GGA-PBEsol run on (11-20) rhombohedral TiSiC2 surface (R3m), 9.6 Å film finished: electron affinity (EA) = 3.54 eV
GGA-PBE run on (010) monoclinic MgCdZn4O6 surface (Cm), 15.1 Å film finished: electron affinity (EA) = 5.15 eV
GGA-PBE run on (100) orthorhombic PbSi2C3 surface (Imm2), 9.8 Å film finished: electron affinity (EA) = 4.85 eV
PBEsol+D3 run on (11-20) trigonal Ga2AlP2As surface (P3m1), 5.9 Å film finished: electron affinity (EA) = 4.91 eV
PBE0@PBE run on (11-20) trigonal MgZnSSe surface (P3m1), 8.1 Å film finished: electron affinity (EA) = 2.96 eV
PW91 run on cassiterite (SnO2), (100) slab, 11.9 Å film finished: electron affinity (EA) = 6.54 eV; vs measured: SnO2 (rutile, P42/mnm): electron affinity 4.5 eV (approximate, from conduction band minimum versus vacuum)
GGA-PBE run on Zn2SeS (P3m1), (11-20) surface, 5.8 Å film finished: electron affinity (EA) = 2.98 eV
r2SCAN meta-GGA run on (100) tetragonal Sr2MgWO6 surface, 11.1 Å film finished: electron affinity (EA) = 3.41 eV